Ru in P63/mmc, No. 194, stretched along [0001] with all other stress components relaxed to a constant 4 GPa hydrostatic pressure, stress and strain in excess of their hydrostatic values
functional: r2SCAN
remark: not checked against measurements; in r2SCAN an instability sets in before the peak
ideal tensile strength (ITS, first local maximum in true stress): 56.1 GPa
critical engineering strain εc at peak tensile stress: 17.5 %

NiAl in Pm-3m, under a constant hydrostatic pressure of 8 GPa, in tension along [100], other stresses relaxed, stress and strain counted from the hydrostatic state
functional: RPBE
remark: not checked against measurements; in r2SCAN an instability sets in before the peak
ideal tensile strength (ITS, first local maximum in true stress): 44.7 GPa
critical engineering strain εc at peak tensile stress: 60 %

RuAl in Pm-3m, under a constant hydrostatic tension of 2 GPa, in tension along [111], other stresses relaxed, stress and strain counted from the hydrostatic state
functional: PBEsol
remark: not checked against measurements; in r2SCAN an instability sets in before the peak
ideal tensile strength (ITS, first local maximum in true stress): 23.3 GPa
critical engineering strain εc at peak tensile stress: 17.5 %

Si in Fd-3m, ordered alloy with Al on 1 of 16 Si sites, neutral Si15Al cell of symmetry F-43m, in tension along [111], other stresses relaxed
functional: r2SCAN
remark: not checked against measurements; earlier instabilities weren't tested
ideal tensile strength (ITS, first local maximum in true stress): 20.3 GPa
critical engineering strain εc at peak tensile stress: 18.8 %
relative change in ideal tensile strength (ITS) compared with the undoped material: -4.9 %

fcc Cu Σ5(310)[001] STGB (Te on a host site at the boundary), 0 K tensile test normal to the grain boundary with no lateral cell relaxation, one Te atom for every 0.20 nm² of boundary, 40-site bicrystal model measuring 3.6 Å in its narrowest direction with a boundary every 12 Å
functional: r2SCAN
remark: not checked against measurements; usually a few % past an instability
ideal tensile strength (maximum normal stress): 10.2 GPa

AlN in P63mc, No. 186, wurtzite-type, stretched along [2-1-13] with transverse and shear stresses relaxed to zero
functional: RPBE
remark: the same calculation in r2SCAN missed its lab check
ideal tensile strength (ITS, first local maximum in true stress): 40.3 GPa

Al in Fm-3m, No. 225, tensile loading in the [221] direction, uniaxial stress state
functional: RPBE
remark: the same calculation in r2SCAN missed its lab check
ideal tensile strength (ITS, first local maximum in true stress): 5.21 GPa

InAs in F-43m, No. 216, tensile loading in the [100] direction, uniaxial stress state
functional: RPBE
remark: the same calculation in r2SCAN missed its lab check
ideal tensile strength (ITS, first local maximum in true stress): 11.7 GPa

Ge in Fd-3m, No. 227, ordered alloy with Pb on 1 of 16 Ge sites, F-43m Ge15Pb cell, zero net charge, [111] tensile loading, transverse and shear stresses relaxed
functional: r2SCAN
remark: not checked against measurements; earlier instabilities weren't tested
ideal tensile strength (ITS, first local maximum in true stress): 12.3 GPa
critical engineering strain εc at peak tensile stress: 16.5 %
relative change in ideal tensile strength (ITS) compared with the undoped material: -15.8 %

GaAs in F-43m, No. 216, ordered alloy with Mg on 1 of 8 Ga sites, F-43m Ga7MgAs8 cell, zero net charge, [111] tensile loading, transverse and shear stresses relaxed
functional: RPBE
remark: not checked against measurements; earlier instabilities weren't tested
ideal tensile strength (ITS, first local maximum in true stress): 8.35 GPa
critical engineering strain εc at peak tensile stress: 13.3 %
relative change in ideal tensile strength (ITS) compared with the undoped material: -12.7 %

GaN in P63mc, No. 186, wurtzite-type, stretched along [10-11] with transverse and shear stresses relaxed to zero
functional: r2SCAN
remark: this method missed its lab check
ideal tensile strength (ITS, first local maximum in true stress): 36.7 GPa
σ_ideal/E: 0.142

C in Fd-3m, No. 227, ordered alloy with Sn on 1 of 16 C sites, F-43m C15Sn cell, zero net charge, [111] tensile loading, transverse and shear stresses relaxed
functional: r2SCAN
remark: not checked against measurements; earlier instabilities weren't tested
ideal tensile strength (ITS, first local maximum in true stress): 16.4 GPa
critical engineering strain εc at peak tensile stress: 5.0 %

CoSi2 in Fm-3m, No. 225, fluorite phase, relaxed tensile test along [111], constant confining pressure of 8 GPa, σ and ε referenced to the hydrostatically compressed crystal
functional: PBEsol
remark: not checked against measurements; in r2SCAN an instability sets in before the peak
ideal tensile strength (ITS, first local maximum in true stress): 39.4 GPa
critical engineering strain εc at peak tensile stress: 30 %

InP in F-43m, in tension along [110], other stresses relaxed
functional: r2SCAN
remark: this method missed its lab check
ideal tensile strength (ITS, first local maximum in true stress): 11.5 GPa
σ_ideal/E: 0.125

C at an interstitial site in the Σ3(111)[1-10] symmetric tilt grain boundary of bcc Mo, 0 K tensile test normal to the grain boundary with no lateral cell relaxation, one C atom for every 0.17 nm² of boundary, 30-site bicrystal model measuring 4.5 Å in its narrowest direction with a boundary every 14 Å
functional: r2SCAN
remark: not checked against measurements; a rearranged structure's, as it gave way in part first, so it may depend much on the loading steps; usually a few % past an instability
ideal tensile strength (maximum normal stress): 38.6 GPa

Nb in Im-3m, in tension along [110], other stresses relaxed
functional: PBEsol
remark: the same calculation in r2SCAN missed its lab check; in r2SCAN an instability sets in before the peak
ideal tensile strength (ITS, first local maximum in true stress): 30.1 GPa

fcc Ir Σ5(210)[001] STGB (Th on a host site at the boundary), 0 K tensile test normal to the grain boundary with no lateral cell relaxation, one Th atom for every 0.17 nm² of boundary, 30-site bicrystal model measuring 3.9 Å in its narrowest direction with a boundary every 13 Å
functional: PBEsol
remark: not checked against measurements; usually a few % past an instability
ideal tensile strength (maximum normal stress): 25.2 GPa

MoSi2 in I4/mmm, No. 139, C11b phase, under uniaxial tensile stress along [110]
functional: PBEsol
remark: the same calculation in r2SCAN missed its lab check; in r2SCAN an instability sets in before the peak
ideal tensile strength (ITS, first local maximum in true stress): 41.5 GPa

Si3N4 in P63/m, β-Si3N4-type structure, in tension along [2-1-10], other stresses relaxed
functional: HSE06 on r²SCAN geometries
remark: the same calculation in r2SCAN missed its lab check
theoretical tensile strength (estimated at the strain of the r2SCAN stress peak): 61.6 GPa

SrTiO3 in Pm-3m, No. 221, cubic perovskite structure, in tension along [110], other stresses relaxed
functional: HSE06 on r²SCAN geometries
remark: the same calculation in r2SCAN missed its lab check; in r2SCAN the structure is unstable, or nearly so, even before it's strained; earlier instabilities weren't tested
theoretical tensile strength (estimated at the strain of the r2SCAN stress peak): 60.6 GPa

Au in Fm-3m, No. 225, tensile loading in the [100] direction, uniaxial stress state
functional: PBEsol
remark: the same calculation in r2SCAN missed its lab check; in r2SCAN an instability sets in before the peak
ideal tensile strength (ITS, first local maximum in true stress): 16.7 GPa

CdTe in F-43m, in tension along [100], other stresses relaxed
functional: RPBE
remark: the same calculation in r2SCAN missed its lab check; in r2SCAN an instability sets in before the peak
ideal tensile strength (ITS, first local maximum in true stress): 10.2 GPa